* Li10SiP2Se12 (space group P42mc), +1% uniaxial strain along [100], other dimensions held: r²SCAN (remark: doubtful) hole effective mass (harmonic mean over directions) 2.815 m0
* C2As2O6S2 (space group C2/c, monoclinic), at 6 GPa: HSE12s calculated electronic band gap 2.72 eV
* orthorhombic ZnSiN2 (space group Pna2_1, orthorhombic), +1.5% shear strain between [001] and [100]: HSE me* 0.35 m0
* V3ZnN2 (space group P63/mmc): GGA-PBEsol ΔEf -0.94 eV/atom
* CaZrP2O8 (space group C2/m, monoclinic): GGA-PBEsol (remark: doubtful) hole effective mass (harmonic mean over directions) 3.391 m0
* SnCd2ZnSe4 (space group P1, triclinic): HSE ΔEf -0.60 eV/atom
* KAlTe2 (space group P4_2/m, tetragonal), +3% biaxial strain in the (001) plane, other dimensions held: GGA-PBEsol me* 0.75 m0
* Pb3Hg2S3Te2 (space group I-4m2, tetragonal): r²SCAN ΔEf -0.27 eV/atom
* ScGaTa2O8 (space group Cm, monoclinic): HSE06+BSE binding energy E_bind of the lowest momentum-direct exciton 1.177 eV, lowest optically allowed excitonic transition energy 5.005 eV, RI at 589 nm (incl. excitons) 2.051
* MoCo2Al (space group Fm-3m, cubic): SevenNet-l3i5 (machine-learned potential) volume 12.7 A^3/atom
* CaHF (space group F-43m, cubic): HSE06+BSE binding energy E_bind of the lowest momentum-direct exciton 1.871 eV, lowest optically allowed excitonic transition energy 4.722 eV, threshold energy for strong absorption (10 per micrometer) 4.508 eV, reflectivity at 589 nm 7.576 %, refractive index at 589 nm 1.760
* C14H8Se2 (space group P2_1/c, monoclinic): HSE06+D3(BJ) (remark: doubtful) hole effective mass (harmonic mean over directions) 3.227 m0
* Sr2Ca2Sb2Se (space group I4/mmm), on the lattice of Ba2Ca2Sb2Se: GLLB-SC hole effective mass (harmonic mean over directions) 0.348 m0
* RuCu3Al4 (space group P4/mmm, tetragonal): GGA-PBEsol density of states within about 0.2 eV of the Fermi energy 0.362 states/eV per atom, Hill shear modulus 57.11 GPa, Hill Young's modulus EH 152.3 GPa, elastic stiffness c11 263.9 GPa, elastic stiffness c12 54.31 GPa, elastic stiffness c13 138.9 GPa
* MgZn5Se2Te4 (space group P3m1): HSE volume 27.7 A^3/atom
* AgPd2Zn (space group Fm-3m, cubic), started as I4/mmm: HSE compression modulus 134 GPa